Computed values

| Formula | Space group | Case | Method | Remark | Relative energy vs. the P3m1 ordering with 38% heteroatomic pairs [meV per atom] |
|---|---|---|---|---|---|
| GaAlP2 | P3m1 | P3m1 order with 12% unlike pairs | HSEsol | doubtful: it includes the strain energy of another functional's geometry | -1.278 |
| ordered Cd0.5Hg0.5Te | P3m1 | P3m1 order with 12% unlike pairs | DFT (LDA) | doubtful: it includes the strain energy of another functional's geometry | -1.165 |
| ordered Mg0.5Zn0.5O | P3m1 | P3m1 order with 12% unlike pairs | DFT (LDA) | - | 5.420 |
| HfSSe | P3m1 | P3m1 order with 50% unlike pairs | PBE+D3(BJ) | - | -2.789 |
| Mg3Zn5O8 | P3m1 | P3m1 order with 25% unlike pairs | rSCAN | doubtful: it includes the strain energy of another functional's geometry | 1.446 |
| ordered ZnS0.5Se0.5 | P3m1 | P3m1 order with 12% unlike pairs | DFT (LDA) | doubtful: it includes the strain energy of another functional's geometry | -0.380 |
| MgZnSe2 | P3m1 | P3m1 order with 50% unlike pairs | PBE+D3 | doubtful: it includes the strain energy of another functional's geometry | 1.900 |
| ordered Ga0.375Al0.625N | P3m1 | P3m1 order with 25% unlike pairs | DFT (PBE) | doubtful: it includes the strain energy of another functional's geometry | 0.054 |